Compound	Symmetry	Theory	Real relative permittivity (n² − k²) at 633 nm	ε2 at 633 nm
Sr2Pt4SnBi3	P-4m2	r2SCAN+rVV10	-4.4	17
Y4InTe2	Cmcm, orthorhombic	r2SCAN+rVV10	0.75	11
Sr2Pd3CuSn4	P-4m2, tetragonal	r²SCAN	-10	9.3
CaZn4Al2	I4/mmm, tetragonal	r²SCAN	-21	30